When fcc Cu is calculated with r2SCAN, the density of states within about 0.4 eV of the Fermi level is 0.299 states/eV per atom. We ran PBEsol on Ru3Ir (space group Pm-3m) and found that its density of states within about 0.4 eV of the Fermi level is 0.961 states/eV per atom, its shear modulus (Hill average) is 239.0 GPa, its Young's modulus (Hill average) is 586.7 GPa, its highest zone-centre vibration of the computed cell is 165.6 cm⁻¹, its energy of mixing from Ir and Ru in the Fm-3m structure is -67.66 meV/atom and its Poisson's ratio (Hill average) is 0.227.